When monoclinic RuNiGeSi (P21/m) is calculated with SevenNet-0 (machine-learned potential), the bulk modulus is 167 GPa.
We ran PBE on monoclinic Al2PSb (Cm) and found that its bulk modulus is 63 GPa.
When monoclinic Y2Sc5N7 (C2/m) is calculated with PET-MAD-S 1.6+D3(BJ) (machine-learned potential), the bulk modulus is 178 GPa.
When monoclinic AgInI4 (P2/m) is calculated with PET-OMAD-S+D3(BJ) (machine-learned potential), the bulk modulus is 25 GPa.
When tetragonal FeCu (P4/mmm) is calculated with PW91, the bulk modulus is 147 GPa.
We ran PET-OMat-S (machine-learned potential) on W2GeSi3 (Amm2) and found that its bulk modulus is 202 GPa.
When monoclinic SnSi3 (C2/m) is calculated with PBEsol, the bulk modulus is 76 GPa.
When Si4GeC3 (P-43m) is calculated with PET-MAD-S 1.6 (machine-learned potential), the bulk modulus is 165 GPa.
We ran PBEsol on Ga2AlInO6 (R3) and found that its bulk modulus is 202 GPa.
We ran MACE-MPA-0 (machine-learned potential) on tetragonal Pd16SbPI2 (I-4) and found that its bulk modulus is 110 GPa.
When In3AlSb3P (Pmm2) is calculated with MACE-MPA-0 (machine-learned potential), the bulk modulus is 47 GPa.
When monoclinic In4Se3S (Pm) is calculated with PBEsol, the bulk modulus is 32 GPa.